Q: What does r2SCAN+U give for MoCaF5 in C2/c, #15?
A: The specific heat cv at 298 K is 0.645 J g⁻¹ K⁻¹.

Q: What does r2SCAN+rVV10 give for Sc2MgTe4 in Fd-3m, #227?
A: The specific heat cv at 298 K is 0.267 J g⁻¹ K⁻¹.